Crystal & Case & Theory & Remark & Adsorbate formation energy averaged over the layer, 4.2 nm⁻², with chemical potentials set by CH₄(g) and H₂(g) [eV] \\
\hline
adlayer of Cp on Si-terminated HfSi(210) (axes b < c < a) & 2.14 nm² of surface per periodic cell & r2SCAN+rVV10//rev-vdW-DF2 & not checked against measurements; at best metastable in rev-vdW-DF2; a forced packing, past saturation; lies above a mixture of thinner and denser layers in rev-vdW-DF2 & 5.93 \\